First-principles data

a free pair of neutral magnesium and xenon atoms (lowest electronic state found, relative to the separate atoms) was studied in scalar-relativistic r²SCAN (remark: not checked against measurements), where its interaction energy (3 Å apart) equals 0.428 eV, its interaction energy (3.25 Å apart) equals 0.236 eV, its interaction energy (3.5 Å apart) equals 0.125 eV, its interaction energy (3.75 Å apart) equals 0.061 eV and its interaction energy (4 Å apart) equals 0.026 eV. Within r²SCAN+rVV10, the reaction Mo(PhEt)2 → C16H19Mo* + H* (by C-H scission, on the surface's metal atoms; Mo(PhEt)2 = bis(ethylbenzene)molybdenum) at a full inhibitor layer of pyridine (bound by pyridine → C5H4N* + ½ H2; 4.5 per nm²) on TiN (100), bare (1.78 nm² cell) (remark: not checked against measurements; a structure isn't fully relaxed; its electronic state is in doubt; other bonds change too; the inhibitors move aside, over an unknown barrier) is found to have a transition-state energy (relative to the separated reactants) of 1.97 eV and a shift of the transition-state energy by the inhibitor (inhibited less uninhibited surface, each at its best site) of 2.04 eV. Within rev-vdW-DF2//r²SCAN+rVV10, the reaction Ru(chd)(CO)3 → RuC8H7O2* + H* + CO* (in which further bonds part too; Ru(chd)(CO)3 = tricarbonyl(1,3-cyclohexadiene)ruthenium) on bare Cu(111) (0.88 nm² cell) (remark: r2SCAN+rVV10 missed its lab check on barriers; a lower, reacted state exists) is found to have an activation barrier (from the adsorbed state) of 1.22 eV. A Zn atom (bonded to 3 O; to 4 O without the defect; 2.52 Å from the defect) at an O vacancy (charge +2; the missing O was bonded to 1 Ga and 2 Zn; nearest metals Zn at 2.4 Å, Zn at 2.5 Å, Ga at 3.0 Å, Zn at 3.6 Å and Zn at 3.6 Å) in amorphous InGaZnO_x (In/Ga/Zn molar ratio 1/1/2) was studied in DFT (r2SCAN) (remark: not checked against measurements; a learned potential made the glass; without the cell's charged background, about 0.2 eV higher per unit of positive charge; with the core hole its sign may differ), where its initial-state Zn 1s binding-energy shift (relative to its element's mean in the defect-free film) equals 0.60 eV and its initial-state Zn 1s binding-energy shift (relative to the same atom without the defect) equals 1.15 eV. calcium indium nitride (Ca2InN) [Cmcm] (r2SCAN structure, axes a < c < b) was studied in r²SCAN + spin-orbit coupling + Boltzmann transport with a constant mean free path (remark: the same calculation in r2SCAN missed its lab check; so anisotropic that a polycrystal's value can lie far from the mean; numerically unsure, as it hardly conducts in one direction), where its ordinary weak-field Hall coefficient at 295 K (negative if electron-like) (field along a) equals 12.5 ×10⁻¹⁰ m³/C, its ordinary weak-field Hall coefficient at 295 K (negative if electron-like) (field along b) equals 12.1 ×10⁻¹⁰ m³/C, its ordinary weak-field Hall coefficient at 295 K (negative if electron-like) (field along c) equals 10.7 ×10⁻¹⁰ m³/C and its ordinary weak-field Hall coefficient at 295 K (negative if electron-like) (averaged over directions) equals 11.8 ×10⁻¹⁰ m³/C. An interstitial Ru atom in wurtzite gallium(III) nitride (charge +2, atom: Ga with 4 N at 1.82 to 2.09 Å and 1 Ru at 2.30 Å, 2.3 Å from the defect) was studied in r²SCAN ΔSCF (remark: such values missed their lab check, which had only other elements), where its core-level Ga 2p binding-energy shift (relative to the perfect crystal) equals 1.33 eV, its initial-state part of the Ga 2p shift (relative to the perfect crystal) equals 1.49 eV and its final-state (screening) part of the Ga 2p shift (relative to the perfect crystal) equals -0.16 eV. gaseous VO⁻ (triplet, anion of: vanadium monoxide) was studied in B2GP-PLYP-D3(BJ)//ωB97X-D3(BJ) (remark: the singlet is spin-contaminated, so the true gap is probably about twice this; spin-contaminated), where its electronic energy of the singlet relative to the triplet equals 0.32 eV. the aqueous conversion of [Ta(C4H2O4)(OH)3(H2O)] (octahedral, singlet, ligand bound by 2 carboxyl O) to [Ta(C4H3O4)(OH)4(H2O)] (octahedral, singlet, ligand bound by 1 carboxyl O, protonated at carboxyl O) (balanced by liquid water; ligand, in any protonation state: maleate) was studied in r²SCAN-D4/SMD//B3LYP-D4 with no outer waters (remark: not checked against measurements), where its standard Gibbs energy change at 25 °C equals -5.3 kJ/mol. Within DFT (r2SCAN), an O atom (bonded to 2 In and 2 Zn; 3.73 Å from the defect) at interstitial H (charge +1; as a hydroxyl; nearest metals Zn at 2.3 Å, In at 2.6 Å, In at 2.6 Å, Zn at 2.6 Å and In at 3.0 Å) in amorphous InGaZnO_x (In/Ga/Zn molar ratio 4/2/3) (remark: such values missed their lab check; a learned potential made the glass; the structure isn't a minimum in HSE06; includes a lasting rearrangement of the glass) is found to have a quadrupole coupling C_Q of ¹⁷O of 2.72 MHz and a field-gradient asymmetry η of 0.40. Within scalar-relativistic LDA, an isolated pair of neutral Zn and Ag atoms (lowest electronic state found, classical scattering by the repulsive part of the potential, by centre-of-mass energy) (remark: not checked against measurements) is found to have a momentum-transfer cross section (at 100 eV) of 4.32 Å², a momentum-transfer cross section (at 300 eV) of 2.74 Å², a momentum-transfer cross section (at 1000 eV) of 1.48 Å² and a momentum-transfer cross section (at 3000 eV) of 0.798 Å². Within r²SCAN on HSE06 geometries, Mg on Sn's site in rutile SnO2 [P42/mnm] (charge +1, spin 3/2, about Cs symmetry, nucleus: Sn with 6 O at 2.00 to 2.18 Å, 2.18 Å from the atom with the most spin, mean of 2 alike) (remark: a lower, rearranged state exists; the ground state is unsure; the isotropic part lacks core polarization) is found to have an isotropic ¹¹⁹Sn hyperfine coupling a of 48.6 MHz and an axial ¹¹⁹Sn hyperfine coupling b (A∥ = a + 2b) of 1.98 MHz. A Zn atom (bonded to 4 O; to 5 O without the defect; 3.31 Å from the defect) at an O vacancy (charge +2; the missing O was bonded to 1 In, 1 Ga and 2 Zn; nearest metals Ga at 2.0 Å, Zn at 2.1 Å, Zn at 2.6 Å, In at 2.7 Å and Zn at 3.2 Å) in amorphous InGaZnO_x (In/Ga/Zn molar ratio 1/1/4) was studied in DFT (r2SCAN) (remark: not checked against measurements; a learned potential made the glass; includes a lasting rearrangement of the glass; without the cell's charged background, about 0.2 eV higher per unit of positive charge; with the core hole its sign may differ), where its initial-state Zn 1s binding-energy shift (relative to its element's mean in the defect-free film) equals 0.07 eV and its initial-state Zn 1s binding-energy shift (relative to the same atom without the defect) equals 0.19 eV.